When an O atom (neighbours Ga at 1.87 Å (which has 4 O), In at 2.11 Å (4 O), In at 2.13 Å (5 O); 3.18 Å from the defect) at an O vacancy (charge +1; the missing O was bonded to 3 In and 1 Ga; nearest metals In at 2.0 Å, In at 2.3 Å, In at 2.5 Å, Ga at 2.7 Å and Zn at 3.5 Å) in InGaZnO4 (amorphous, low density, 4.75 g/cm³) is calculated with DFT-r2SCAN (remark: not checked against measurements; a learned potential made the glass; this form is never the stable one in HSE06), the isotropic hyperfine interaction constant of the ¹⁷O nucleus is -38.2 MHz, the principal ¹⁷O hyperfine coupling constant of smallest magnitude is -25.5 MHz, the ¹⁷O hyperfine coupling Ayy (intermediate-magnitude principal value) is -25.8 MHz and the oxygen-17 principal hyperfine parameter A of largest magnitude is -63.3 MHz.